Na2TiMoO6 (R3, #146) by DFT-PBEsol => electron band mass 1.29 m_0
Ga4AlP2As3 (R3m, #160), -0.5% biaxial strain in the (0001) plane by DFT (LDA) => electron band mass 0.08 m_0
Zr3GeO8 (P2/m) by DFT-PBE => electron band mass 0.59 m_0
ScZnInO4 (R3m, #160) by DFT-PBEsol => electron band mass 0.26 m_0